Computed values

1. La₂Si₂O₇ in non-crystalline form, reaction Si-O + H2O → Si-OH + H-O of one molecule with one Si-O bond, one representative site: d(Si–O) = 1.6 Å, attacked Si neighbors 4 O, leaving O neighbors 1 Si + 2 La, ∠Si–O–X = 124°, 134° from this bond: PBE0-D3(BJ) on r²SCAN+rVV10 geometries (remark: barely checked against measurements; a learned potential made the glass; other bonds change too; probably about 0.2 eV too low, to judge by coupled cluster on molecules; the search is unsure in glasses with a metal; the highest of 3 saddles; a higher saddle may lie on the way) energy of the transition state with respect to the separated reactants (free molecule and glass) 1.17 eV
2. a-TiO₂ slab with 4.1 surface OH per nm², reaction O-[C5H13O2Si]* + MoO2Cl2 → O-MoOCl2(O[C5H13O2Si])* at a full inhibitor layer of trimethoxy(propyl)silane (bound by Si(nPr)(OMe)3 + H* → SiC5H13O2* + CH4O; 2.0 per nm²), 1.46 nm² of surface per supercell: ωB97M-V//r²SCAN+rVV10 (remark: not checked against measurements; an unconfirmed saddle; one patch of a glass that a learned potential made) ETS − E(separated reactants) 0.68 eV, ΔE‡ (from the adsorbed state) 2.05 eV
3. bare Mo(110), reaction [C4H10N]* + MoCl5 → Cl* + [C4H10N]MoCl4 at a full inhibitor layer of butylamine (bound by BuNH2 → C4H10N* + ½ H2; 5.9 per nm²), 1.54 nm² cell: r²SCAN+rVV10 (remark: not checked against measurements; the top may be a constrained point on the way into the layer) ETS − E(separated reactants) 0.16 eV
4. a-HfO₂ slab with 6.7 surface OH per nm², reaction O-H* + HfI4 → O-HfI3* + HI at a full inhibitor layer of aniline (bound by aniline + OH* → C6H6N* + H2O; 4.2 per nm²), less one molecule per cell,, 1.19 nm² of surface per supercell: rev-vdW-DF2//r²SCAN+rVV10 (remark: not checked against measurements; one patch of a glass that a learned potential made) ETS − E(separated reactants) 0.61 eV, ΔE‡ (from the adsorbed state) 1.16 eV, ETS(inhibited) − ETS(uninhibited), each at its best site 2.34 eV, E(adsorbed products) − E(separated reactants) -0.04 eV, energy of the separated products relative to the separated reactants -0.69 eV
5. HfAl₂O₅ in non-crystalline form, reaction Al-O + H2O → Al-OH + H-O of one molecule with one Al-O bond, average of 2 typical bonds: PBE0-D3(BJ) on r²SCAN+rVV10 geometries (remark: barely checked against measurements; a learned potential made the glass; probably about 0.2 eV too low, to judge by coupled cluster on molecules; the search is unsure in glasses with a metal; many such bonds gave no path; the molecule may have easier ways to react; at some sites the attacked bond doesn't fully break; at some sites a higher saddle may lie on the way; at some sites it includes a lasting rearrangement of the glass) energy of the transition state with respect to the separated reactants (free molecule and glass) 1.40 eV
6. amorphous SiO2 with 4.1 OH per nm², reaction O-H* + MoOCl4 → O-MoOCl3* + HCl at a full inhibitor layer of acetic acid (bound by AcOH + OH* → C2H3O2* + H2O; 3.4 per nm²), less one molecule per cell,, 1.45 nm² cell: r²SCAN+rVV10 (remark: not checked against measurements; one patch of a glass that a learned potential made; the slab has a lower form) ETS − E(separated reactants) 0.20 eV, ΔE‡ (from the adsorbed state) 1.17 eV, ETS(inhibited) − ETS(uninhibited), each at its best site 0.64 eV, E(adsorbed products) − E(separated reactants) -0.53 eV, energy of the separated products relative to the separated reactants -0.24 eV
7. a-Al₂O₃ slab with 7.2 surface OH per nm², reaction O-H* + Hf(NMe2)4 → O-Hf(NMe2)3* + HNMe2 (Hf(NMe2)4 = tetrakis(dimethylamido)hafnium) at a full inhibitor layer of acetic acid (bound by AcOH + OH* → C2H3O2* + H2O; 5.4 per nm²), 1.11 nm² of surface per supercell: HSE06-D3(BJ)//r²SCAN+rVV10 (remark: not checked against measurements; one patch of a glass that a learned potential made; the reference layer relaxed to a lower form; the slab has a lower form) ETS − E(separated reactants) 1.31 eV, ΔE‡ (from the adsorbed state) 2.22 eV
8. NH₂/NH-terminated amorphous Si₃N₄ (4.3 NH₂/nm², 4.3 NH/nm²), reaction [CHO2]* + Hf(NMe2)4 → NMe2* + [CHO2]Hf(NMe2)3 (Hf(NMe2)4 = tetrakis(dimethylamido)hafnium) at a full inhibitor layer of HCOOH (bound by HCOOH + NH2* → CHO2* + NH3; 4.3 per nm²), less one molecule per cell,, 1.16 nm² of surface per supercell: ωB97M-V//r²SCAN+rVV10 (remark: not checked against measurements; an unconfirmed saddle; its edge-sharing tetrahedra may be unusually reactive; one patch of a glass that a learned potential made; the slab has a lower form) ETS − E(separated reactants) -0.34 eV, ΔE‡ (from the adsorbed state) 0.87 eV
9. Si(100)-(2×1):H with one H per dimer atom, reaction RuO4 → RuO3* + O* (with further changes of bonds, opening one of the surface's Si-Si bonds, with one of its O inserted into a bond of the surface), 1.18 nm² of surface per supercell: HSE06-D3(BJ)//r²SCAN+rVV10 (remark: r2SCAN+rVV10 missed its lab check on barriers; a higher saddle may lie on the way; a spin crossing wasn't calculated; a structure isn't fully relaxed; an unconfirmed saddle; other bonds change too; the path was followed in a higher electronic state) ETS − E(separated reactants) -5.49 eV, largest step barrier relative to a minimum on the path 0.19 eV
10. bare W(110) slab, reaction Mo(CO)6 → Mo(CO)5* + CO* at a full inhibitor layer of trichloro(propyl)silane (bound by Si(nPr)Cl3 → SiC3H7* + 3 Cl*; 1.3 per nm²), less one molecule per cell,, 1.48 nm² of surface per supercell: r²SCAN+rVV10 (remark: not checked against measurements; from a constrained structure, not a true saddle) ETS − E(separated reactants) -6.01 eV, ETS(inhibited) − ETS(uninhibited), each at its best site -0.41 eV
11. Ta₂O₅ in non-crystalline form, reaction Ta-O + NH3 → Ta-NH2 + H-O of one molecule with one Ta-O bond, one bond selected for low ETS, r = 2.04 Å, CN(attacked Ta) = 6 O, CN(leaving O) = 2 Ta, θ(Ta–O–Ta) = 110°: r²SCAN on r²SCAN+rVV10 geometries (remark: barely checked against measurements; a learned potential made the glass; other bonds change too; probably about 0.2 eV too low, to judge by coupled cluster on molecules; the search is unsure in glasses with a metal; the attacked bond doesn't fully break) energy of the transition state with respect to the separated reactants (free molecule and glass) 0.48 eV
12. hydrogenated amorphous silicon carbonitride (a-SiCN:H, 39 at.% H, Si₃₆N₂₂C₂₈H₅₄ cell), reaction Si-H + HCl → Si-Cl + H2 of one molecule with one Si-H bond, at one 1.5 Å bond picked for a low product, with the attacked Si bonded to 1 H, 1 N and 2 C, and the leaving H to 1 Si: rev-vdW-DF2 on r²SCAN+rVV10 geometries (remark: barely checked against measurements; the glass is a bond-switching model; probably about 0.2 eV too low, to judge by coupled cluster on molecules) energy of the transition state with respect to the separated reactants (free molecule and glass) 0.81 eV, barrier to reaction from the molecule's energetically most favourable state beside the bond 1.19 eV
13. a-Si₂N₂O surface with 1.7 NH₂ nm⁻², 3.4 OH nm⁻² and 3.4 NH nm⁻², reaction N-H* + MoCl5 → N-MoCl4* + HCl at a full inhibitor layer of (dimethylamino)trimethylsilane (bound by SiMe3(NMe2) + H* → SiC3H9* + C2H7N; 2.5 per nm²), less one molecule per cell,, 1.18 nm² of surface per supercell: rev-vdW-DF2//r²SCAN+rVV10 (remark: not checked against measurements; its edge-sharing tetrahedra may be unusually reactive; one patch of a glass that a learned potential made; the slab has a lower form) ETS − E(separated reactants) 0.40 eV, ΔE‡ (from the adsorbed state) 1.01 eV, ETS(inhibited) − ETS(uninhibited), each at its best site 0.77 eV, E(adsorbed products) − E(separated reactants) -0.03 eV, energy of the separated products relative to the separated reactants 0.16 eV
14. bare Ru(0001) slab, reaction Hf(NMe2)4 → Hf(NMe2)3* + NMe2* (Hf(NMe2)4 = tetrakis(dimethylamido)hafnium) at a full inhibitor layer of CF3COOH (bound by CF3COOH → C2O2F3* + ½ H2; 6.3 per nm²), 1.57 nm² of surface per supercell: rev-vdW-DF2//r²SCAN+rVV10 (remark: not checked against measurements; from a constrained structure, not a true saddle; its electronic state is in doubt; the inhibitors move aside, over an unknown barrier) ETS − E(separated reactants) 5.87 eV, ETS(inhibited) − ETS(uninhibited), each at its best site 8.43 eV
15. BPSG with an atomic ratio B:P:Si = 3:2:14 (modeled as Si₂₈B₆P₄O₇₅), reaction P-O + H2O → P-OH + H-O of one molecule with one P-O bond, for one 1.58 Å P–O bond chosen for a low-energy transition state, attacked P bonded to 4 O, leaving O bonded to 1 P and 1 Si with a bond angle of 131°: r²SCAN+rVV10 (remark: barely checked against measurements; the glass is a bond-switching model; other bonds change too; probably about 0.2 eV too low, to judge by coupled cluster on molecules; the highest of 3 saddles; the H passes by way of another atom; a higher saddle may lie on the way) energy of the transition state with respect to the separated reactants (free molecule and glass) 0.67 eV
16. Cu₂O(100) surface bearing 5.6 bridging OH groups per nm², representing the native oxide of copper, reaction Ru(tmm)(CO)3 → Ru(tmm)(CO)2* + CO (Ru(tmm)(CO)3 = tricarbonyl(trimethylenemethane)ruthenium) at a full inhibitor layer of ethanol (bound by EtOH + OH* → C2H5O* + H2O; 5.6 per nm²), less one molecule per cell,, 1.43 nm² of surface per supercell: r²SCAN+rVV10 (remark: not checked against measurements) ETS − E(separated reactants) 1.65 eV, ΔE‡ (from the adsorbed state) 2.29 eV, ETS(inhibited) − ETS(uninhibited), each at its best site 1.19 eV, E(adsorbed products) − E(separated reactants) 0.49 eV, energy of the separated products relative to the separated reactants 1.90 eV
17. amorphous organosilicate dielectric (SiCOH) averaging 0.67 methyl groups per silicon atom (simulated as Si₂₇C₁₈O₄₅H₅₄), reaction Si-O + H2O → Si-OH + H-O of one molecule with one Si-O bond, one bond selected for low ETS, r = 1.61 Å, CN(attacked Si) = 4 O, CN(leaving O) = 2 Si, θ(Si–O–Si) = 133°: r²SCAN on r²SCAN+rVV10 geometries (remark: barely checked against measurements; the glass is a bond-switching model; probably about 0.2 eV too low, to judge by coupled cluster on molecules) energy of the transition state with respect to the separated reactants (free molecule and glass) 1.09 eV, barrier to reaction from the molecule's energetically most favourable state beside the bond 1.14 eV
18. phosphosilicate glass with one P to eight Si (modelled as Si32P4O74), reaction Si-O + HBr → Si-Br + H-O of one molecule with one Si-O bond, at one 1.62 Å bond picked as typical, with the attacked Si bonded to 4 O, and the leaving O to 2 Si at an angle of 148° to the bond: r²SCAN on r²SCAN+rVV10 geometries (remark: barely checked against measurements; the glass is a bond-switching model; probably about 0.2 eV too low, to judge by coupled cluster on molecules) energy of the transition state with respect to the separated reactants (free molecule and glass) 2.24 eV, barrier to reaction from the molecule's energetically most favourable state beside the bond 0.93 eV
19. silicon-rich hydrogenated amorphous silicon nitride (SiN:H) with 13% H (modelled as Si52N56H16), reaction Si-Si + H2O → Si-OH + H-Si of one molecule with one Si-Si bond, mean over 3 typical bonds: r²SCAN on r²SCAN+rVV10 geometries (remark: barely checked against measurements; the glass is a bond-switching model; probably about 0.2 eV too low, to judge by coupled cluster on molecules; many such bonds gave no path; at some sites the attacked bond doesn't fully break) energy of the transition state with respect to the separated reactants (free molecule and glass) 1.81 eV, barrier to reaction from the molecule's energetically most favourable state beside the bond 1.54 eV
20. bare Cu(111) slab, reaction [C6H6N]* + Hf(OtBu)4 → OtBu* + [C6H6N]Hf(OtBu)3 (Hf(OtBu)4 = tetrakis(tert-butoxo)hafnium) at a full inhibitor layer of aniline (bound by aniline → C6H6N* + ½ H2; 5.4 per nm²), less one molecule per cell,, 1.48 nm² of surface per supercell: rev-vdW-DF2//r²SCAN+rVV10 (remark: not checked against measurements; a higher saddle may lie on the way; a surface atom is drawn up, over an unknown barrier; an inhibitor lifts off the surface, over an unknown barrier; an unconfirmed saddle) ETS − E(separated reactants) 2.01 eV, ΔE‡ (from the adsorbed state) 2.74 eV
21. clean C54-TiSi₂(001) surface, reaction AcOH → C2H3O2* + H* (by C-H scission; AcOH = acetic acid), 1.57 nm² of surface per supercell: RPBE//r²SCAN+rVV10 (remark: r2SCAN+rVV10 missed its lab check on barriers; the slab has a lower form) ETS − E(separated reactants) 0.50 eV
22. Al₂SiO₅ in non-crystalline form, reaction Si-O + HF → Si-F + H-O of one molecule with one Si-O bond, minimum encountered when sampling such bonds: PBE0-D3(BJ) on r²SCAN+rVV10 geometries (remark: barely checked against measurements; a learned potential made the glass; probably about 0.2 eV too low, to judge by coupled cluster on molecules; the search is unsure in glasses with a metal; the molecule may have easier ways to react; the attacked bond doesn't fully break) energy of the transition state with respect to the separated reactants (free molecule and glass) -0.08 eV
23. amorphous SiO₂ with one OH group per six Si atoms (Si₃₆O₇₅H₆ model), reaction Si-O + NH3 → Si-NH2 + H-O of one molecule with one Si-O bond, site selected as typical, Si–O distance 1.61 Å, first shell of 4 O for the attacked Si and 2 Si for the leaving O, Si–O–Si = 134°: PBE0-D3(BJ) on r²SCAN+rVV10 geometries (remark: barely checked against measurements; the glass is a bond-switching model; probably about 0.2 eV too low, to judge by coupled cluster on molecules) energy of the transition state with respect to the separated reactants (free molecule and glass) 1.85 eV, barrier to reaction from the molecule's energetically most favourable state beside the bond 2.22 eV
24. HfSiO₄ in non-crystalline form, reaction Si-O + H2O → Si-OH + H-O of one molecule with one Si-O bond, site selected as typical, Si–O distance 1.62 Å, first shell of 4 O for the attacked Si and 2 Si for the leaving O, Si–O–Si = 133°: rev-vdW-DF2 on r²SCAN+rVV10 geometries (remark: barely checked against measurements; a learned potential made the glass; probably about 0.2 eV too low, to judge by coupled cluster on molecules; the search is unsure in glasses with a metal) energy of the transition state with respect to the separated reactants (free molecule and glass) 1.38 eV, barrier to reaction from the molecule's energetically most favourable state beside the bond 1.71 eV